DFT results

the study of a defect (r²SCAN, against HSE06's band edges, with one trapped carrier's self-interaction removed) gives Hf-site La in Hf7SiO16 in P1 an E_f(defect) at EF = (EV + EC)/2 for the most favorable chemical potentials of 0.96 eV.
the study of a defect (r²SCAN, against HSE06's band edges) predicts that an interstitial Br atom in Ga2SnO4 in Ama2 has an E_f(defect) at EF = (EV + EC)/2 for the most favorable chemical potentials of 1.83 eV and a ΔEf of the interstitial (EF at mid-gap, μ of the pure element) of 0.59 eV.
the study of a defect (r²SCAN, against HSE06's band edges) predicts that interstitial Li in beta-Si3N4 in P63/m has an E_f(defect) at EF = (EV + EC)/2 for the most favorable chemical potentials of 1.09 eV and a ΔEf of the interstitial (EF at mid-gap, μ of the pure element) of -0.11 eV.
the study of a defect (r²SCAN, against HSE06's band edges) predicts that an interstitial Co atom in Ca4GeN4 in P21/c has an E_f(defect) at EF = (EV + EC)/2 for the most favorable chemical potentials of 1.79 eV and a ΔEf of the interstitial (EF at mid-gap, μ of the pure element) of 1.69 eV.
the study of a defect (r²SCAN, against HSE06's band edges, with one trapped carrier's self-interaction removed) gives Si-site Al in ordered Ge0.5Si0.5O2 in P3121 an E_f(defect) at EF = (EV + EC)/2 for the most favorable chemical potentials of 0.99 eV.
the study of a defect (r²SCAN+rVV10, against HSE06's band edges) gives an interstitial H atom in InAsS3 in Cmc21 an E_f(defect) at EF = (EV + EC)/2 for the most favorable chemical potentials of 0.87 eV.
the study of a defect (r²SCAN, against HSE06's band edges) gives Mo on Cu's site in Cu2ZnGeTeS3 in Cm an E_f(defect) at EF = (EV + EC)/2 for the most favorable chemical potentials of 3.47 eV.
the study of a defect (r²SCAN+rVV10, against HSE06's band edges) predicts that a Cd self-interstitial in CuCd2GaSe4 in I-42m has an E_f(defect) at EF = (EV + EC)/2 for the most favorable chemical potentials of 2.00 eV and a ΔEf of the interstitial (EF at mid-gap, μ of the pure element) of 1.35 eV.
the study of a defect (r²SCAN, against HSE06's band edges) gives Mg on In's site in ZnIn2SnP4 in I-42m an E_f(defect) at EF = (EV + EC)/2 for the most favorable chemical potentials of 0.45 eV.
the study of a defect (r²SCAN, against HSE06's band edges) gives S-site As in Ag2ZnIn2S5 in Cm an E_f(defect) at EF = (EV + EC)/2 for the most favorable chemical potentials of 0.92 eV.
the study of a defect (r²SCAN, against HSE06's band edges, with one trapped carrier's self-interaction removed) gives an interstitial Ta atom in monoclinic Y2MoO6 an E_f(defect) at EF = (EV + EC)/2 for the most favorable chemical potentials of 1.48 eV and a ΔEf of the interstitial (EF at mid-gap, μ of the pure element) of -3.25 eV.
the study of a defect (r²SCAN, against HSE06's band edges) gives Fe on Ti's site in brookite TiO2 in Pbca an E_f(defect) at EF = (EV + EC)/2 for the most favorable chemical potentials of 0.77 eV and a defect formation energy at mid-gap on the lowest-energy site under the most favorable growth conditions of 0.77 eV.
the study of a defect (r²SCAN, against HSE06's band edges) predicts that interstitial H in Sc3IrO6 in R-3 has an E_f(defect) at EF = (EV + EC)/2 for the most favorable chemical potentials of 1.98 eV.
the study of a defect (r²SCAN, against HSE06's band edges) gives Ga on Si's site in Si19Te8 in R3c an E_f(defect) at EF = (EV + EC)/2 for the most favorable chemical potentials of 0.60 eV.
the study of a defect (r²SCAN, against HSE06's band edges) gives As-site Co in MgAs2 in I4122 an E_f(defect) at EF = (EV + EC)/2 for the most favorable chemical potentials of 3.10 eV.
the study of a defect (r²SCAN+rVV10, against HSE06's band edges, with one trapped carrier's self-interaction removed) gives S-site P in RbScS2 in R-3m an E_f(defect) at EF = (EV + EC)/2 for the most favorable chemical potentials of 1.28 eV.
the study of a defect (r²SCAN, against HSE06's band edges) predicts that interstitial Zn in CaSi2O5 in P-1 has an E_f(defect) at EF = (EV + EC)/2 for the most favorable chemical potentials of 4.00 eV and a ΔEf of the interstitial (EF at mid-gap, μ of the pure element) of 4.00 eV.
the study of a defect (r²SCAN, against HSE06's band edges) gives Pb-site Ag in orthorhombic perovskite PbZrO3 in Pbam an E_f(defect) at EF = (EV + EC)/2 for the most favorable chemical potentials of 0.46 eV.
the study of a defect (r²SCAN+rVV10, against HSE06's band edges, with one trapped carrier's self-interaction removed) predicts that a S-on-I antisite in SrSI in C2/m has an E_f(defect) at EF = (EV + EC)/2 for the most favorable chemical potentials of 0.60 eV.
the study of a defect (r²SCAN, against HSE06's band edges) gives an interstitial Cu atom in Bi7Ta3O18 in P1 an E_f(defect) at EF = (EV + EC)/2 for the most favorable chemical potentials of 1.25 eV and an E_f(Cu_i) at EF = E_VBM + Eg/2 with μ_Cu at its elemental value of 1.25 eV.
the study of a defect (r²SCAN, against HSE06's band edges) predicts that interstitial Mg in La3ScO6 in R-3 has an E_f(defect) at EF = (EV + EC)/2 for the most favorable chemical potentials of -0.99 eV and a ΔEf of the interstitial (EF at mid-gap, μ of the pure element) of -1.06 eV.
the study of a defect (r²SCAN, against HSE06's band edges) predicts that an interstitial N atom in ordered In0.75Al0.25P in P-43m has an E_f(defect) at EF = (EV + EC)/2 for the most favorable chemical potentials of 3.51 eV and a ΔEf of the interstitial (EF at mid-gap, μ of the pure element) of 1.74 eV.
the study of a defect (r²SCAN, against HSE06's band edges) gives an interstitial Al atom in α-PbO2-type SnO2 in Pbcn an E_f(defect) at EF = (EV + EC)/2 for the most favorable chemical potentials of -2.25 eV and a ΔEf of the interstitial (EF at mid-gap, μ of the pure element) of -6.36 eV.
the study of a defect (r²SCAN+rVV10, against HSE06's band edges) predicts that an interstitial Zn atom in Ag2HgGeTeS3 in Cm has an E_f(defect) at EF = (EV + EC)/2 for the most favorable chemical potentials of 1.49 eV and a ΔEf of the interstitial (EF at mid-gap, μ of the pure element) of 0.02 eV.
the study of a defect (r²SCAN, against HSE06's band edges) predicts that an interstitial As atom in Sr2Hf3O8 in C2/m has an E_f(defect) at EF = (EV + EC)/2 for the most favorable chemical potentials of 3.19 eV and a ΔEf of the interstitial (EF at mid-gap, μ of the pure element) of 3.19 eV.
the study of a defect (r²SCAN+rVV10, against HSE06's band edges) gives a Be self-interstitial in MgBeTe2 in I-42d an E_f(defect) at EF = (EV + EC)/2 for the most favorable chemical potentials of 2.80 eV and a ΔEf of the interstitial (EF at mid-gap, μ of the pure element) of 2.80 eV.
the study of a defect (r²SCAN, against HSE06's band edges) gives Ga-site Cu in ordered Ga0.25Al1.75O3 in R-3 an E_f(defect) at EF = (EV + EC)/2 for the most favorable chemical potentials of 0.28 eV.
the study of a defect (r²SCAN, against HSE06's band edges, with one trapped carrier's self-interaction removed) gives Cd on Bi's site in Bi2Al4O9 in Pbam an E_f(defect) at EF = (EV + EC)/2 for the most favorable chemical potentials of 0.97 eV.
the study of a defect (r²SCAN, against HSE06's band edges) gives an interstitial Mg atom in AgZn3InS5 in P1 an E_f(defect) at EF = (EV + EC)/2 for the most favorable chemical potentials of 2.20 eV and a ΔEf of the interstitial (EF at mid-gap, μ of the pure element) of -0.51 eV.
the study of a defect (r²SCAN+rVV10, against HSE06's band edges, with one trapped carrier's self-interaction removed) predicts that N on Se's site in Mg4TeSe2S in P-4m2 has an E_f(defect) at EF = (EV + EC)/2 for the most favorable chemical potentials of 1.11 eV.
the study of a defect (r²SCAN, against HSE06's band edges) predicts that an interstitial K atom in Mg2SnGeN4 in Pmn21 has an E_f(defect) at EF = (EV + EC)/2 for the most favorable chemical potentials of 5.52 eV.
the study of a defect (r²SCAN+rVV10, against HSE06's band edges) gives an interstitial Mg atom in 1T-TiS2 in P-3m1 an E_f(defect) at EF = (EV + EC)/2 for the most favorable chemical potentials of -0.29 eV and a ΔEf of the interstitial (EF at mid-gap, μ of the pure element) of -3.06 eV.